| Formula | Space group | Case | Method | Remark | Result |
|---|---|---|---|---|---|
| Au5Ag4In2 | Pbam | - | DFT (PBEsol) | - | density of states within about 0.4 eV of the Fermi energy 0.293 states/eV per atom; G_Hill 23.32 GPa; Young's modulus (Voigt–Reuss–Hill average) 65.63 GPa; Poisson's ratio (Voigt–Reuss–Hill average) 0.407; vL (polycrystal) 3.288 km/s; polycrystalline transverse sound velocity 1.302 km/s |
| hexagonal ZrO | P-62m | Ga_Zr (6-fold site), 1-in-18 replacement | DFT (PBEsol) | - | density of states within about 0.4 eV of the Fermi energy 0.164 states/eV per atom |
| YSi3 | I4/mmm | - | MS-B86bl | - | density of states within about 0.4 eV of the Fermi energy 0.352 states/eV per atom |
| Sr2Pt4Ga3Sn | P-4m2 | neutral Sn_Pt (site 3 of 3), cell size N_atoms = 30 | HISS | - | density of states within about 0.4 eV of the Fermi energy 0.320 states/eV per atom |
| Rh5PtAl6 | C2/m | Cd substituting for Al (next to 6 Al, 2 Pt and 6 Rh), 1 in 18 | optB88-vdW | - | density of states within about 0.4 eV of the Fermi energy 0.340 states/eV per atom |
| ScIn2S4 | Imma | neutral Sc_In (4-fold site), cell size N_atoms = 28 | DFT (PBEsol) | - | density of states within about 0.4 eV of the Fermi energy 0.399 states/eV per atom |
| ordered WSe0.5Te1.5 | - | neutral V_W (next to 2 Se, 4 Te and 2 W) in a sheet, cell size N_atoms = 36 | hybrid DFT (HSE06) | - | density of states within about 0.4 eV of the Fermi energy 0.135 states/eV per atom |
| PtAu2Zn | P4/mmm | - | SCAN+rVV10 | - | density of states within about 0.4 eV of the Fermi energy 0.190 states/eV per atom |
| HfCo4Zn8 | C2/m | - | HSE03 | - | density of states within about 0.4 eV of the Fermi energy 0.314 states/eV per atom; electron spin polarization in an energy window around EF 10.44 %; highest spin moment of any atom 1.808 Bohr magnetons |
| Zr4NbCN4 | R3m | - | DFT (PBEsol) | doubtful: it relaxed to a cell whose proportions differ from the given one's by over 8% | density of states within about 0.4 eV of the Fermi energy 0.347 states/eV per atom |
| TiMo2Mn | F-43m | - | hybrid DFT (HSE06) | - | density of states within about 0.4 eV of the Fermi energy 0.672 states/eV per atom |
| SrPtCu4 | P-6m2 | - | MS1 | - | density of states within about 0.4 eV of the Fermi energy 0.292 states/eV per atom |
| Ti2MoC2Si | P3m1 | - | r²SCAN+SOC | - | density of states within about 0.4 eV of the Fermi energy 0.393 states/eV per atom |
| TaRh6Pt5 | Cmmm | Au_Pt (site 2 of 3), 1-in-15 replacement | HSEsol | - | density of states within about 0.4 eV of the Fermi energy 0.746 states/eV per atom |
| BaYMnS4 | P21/m | - | DFT (r2SCAN) | - | density of states within about 0.4 eV of the Fermi energy 0.233 states/eV per atom; electron spin polarization in an energy window around EF 99.65 %; highest spin moment of any atom 3.537 Bohr magnetons |
| Ti4AgC3 | P63/mmc | Cu_Ag, with 25% copper | hybrid DFT (HSE06) | - | density of states within about 0.4 eV of the Fermi energy 0.331 states/eV per atom |
| Pt2CuGa | Fmmm | - | DFT (PBEsol) | - | density of states within about 0.4 eV of the Fermi energy 0.258 states/eV per atom |
| AuCu2Zn | F222 | - | r²SCAN+SOC | - | density of states within about 0.4 eV of the Fermi energy 0.285 states/eV per atom |
| SnGeSb3O10 | C2 | - | DFT (PBEsol) | doubtful: the average over energy may be far from the value at the Fermi level itself, and can even change the other way | density of states within about 0.4 eV of the Fermi energy 0.175 states/eV per atom |
| PdIn | C2/m | - | DFT (r2SCAN) | - | density of states within about 0.4 eV of the Fermi energy 0.352 states/eV per atom |
| Zr3Ta4C7 | P-1 | neutral V_C (site 1 of 4), cell size N_atoms = 42 | hybrid DFT (HSE06) | - | density of states within about 0.4 eV of the Fermi energy 0.192 states/eV per atom |
| ZrMnPt2 | P4/mmm | neutral C_i, cell size N_atoms = 32 | optB88-vdW | - | density of states within about 0.4 eV of the Fermi energy 0.622 states/eV per atom; electron spin polarization in an energy window around EF -62.01 %; total magnetization of the cell 21.51 Bohr magnetons; highest spin moment of any atom 2.904 Bohr magnetons |
| TiPd14Sn | P4/mmm | - | rev-vdW-DF2 | - | density of states within about 0.4 eV of the Fermi energy 1.021 states/eV per atom |
| Ge3SiC | C2/m | neutral Ge vacancy (next to 1 C), 30-atom cell | vdW-DF3-opt1 | - | density of states within about 0.4 eV of the Fermi energy 0.217 states/eV per atom |
| ScNi2Ge3 | Fmmm | - | DFT (LDA) | - | density of states within about 0.4 eV of the Fermi energy 0.515 states/eV per atom |
| La2NiCuSi4 | Amm2 | neutral Si-on-Ni antisite, 32-atom cell | r²SCAN+rVV10 | - | density of states within about 0.4 eV of the Fermi energy 0.281 states/eV per atom |
| CrPd9Cu2 | P4/mmm | - | DFT (r2SCAN) | not the ground state | density of states within about 0.4 eV of the Fermi energy 1.040 states/eV per atom; electron spin polarization in an energy window around EF 24.95 %; highest spin moment of any atom 3.353 Bohr magnetons |
| TiNb5C3 | R3 | - | hybrid DFT (HSE06) | - | density of states within about 0.4 eV of the Fermi energy 0.427 states/eV per atom |
| SrNi2Zn3 | P6/mmm | Pt substituting for Ni, 1 in 12 | DFT (LDA) | - | density of states within about 0.4 eV of the Fermi energy 0.496 states/eV per atom |
| CdSn7O8 | Pmm2 | - | r²SCAN+rVV10 | - | density of states within about 0.4 eV of the Fermi energy 0.096 states/eV per atom |
| Fe2Zr3Si4 | C2/m | Hf_Zr (13-fold site), 1-in-9 replacement | HISS+SOC | - | density of states within about 0.4 eV of the Fermi energy 0.281 states/eV per atom |
| Ti2Co | Fd-3m | W_Ti (6-fold site), 1-in-16 replacement | hybrid DFT (HSE06) | doubtful: the average over energy may be far from the value at the Fermi level itself, and can even change the other way | density of states within about 0.4 eV of the Fermi energy 0.679 states/eV per atom |